| crystal | case | theory | remark | passivation reaction energy (negative if exothermic) exchanging atoms with black P and Si (Fermi level at mid-gap of 4H-SiC) [eV] |
|---|---|---|---|---|
| substitutional P at the Si dangling-bond site (three C neighbours) near the interface between Al2O3 and 4H-SiC(0001) | 0.9 Å into the 4H-SiC from interface 1, the Si face, (0001), of 4H-SiC against Al2O3 | HSE06 | one site in one model; not checked against measurements | -0.28 |